Simulation summary

W4Te3S5, isolated sheet by RPBE (remark: doubtful: it includes the strain energy of another functional's geometry) -> mixing enthalpy ΔH_mix with respect to WTe2 and WS2 in the same 2D structure -29.56 meV atom⁻¹